Within r2SCAN ΔSCF on r2SCAN+rVV10 geometries, a surface O atom (bonded to Si, and to Sb of the adsorbate; 0.4 Å below the adsorbate-free surface's top heavy atom) beside the adsorbed product of the step O-SbCl2* + Se(SiMe3)2 → O-SbCl(Se(SiMe3))* + SiMe3Cl (earlier: SbCl3 binds at O-H and loses Cl as HCl) on α-cristobalite SiO2(101) slab with single (Q3) silanols at a coverage of 4.9 nm⁻² (0.61 nm⁻² coverage) (remark: its lab check passed, but had no case like this; the product may have lower forms) is found to have an initial-state term of ΔEB(O 1s) relative to the substrate line of -0.33 eV.